With DFT (r2SCAN), we obtain for Se_Cu at the (111) CTB in Cu (copper) in #225 a Bader charge of Se at the site nearest the fault plane of -0.54 e, a nearest-neighbor distance of Se on the site nearest the fault plane of 2.586 Å, a QTAIM charge of Se at a site remote from the fault of -0.54 e, a Se nearest-neighbour distance far from the fault plane of 2.584 Å and a relaxation volume Ω_rel in the bulk-like region distant from the fault of 7.8 Å³.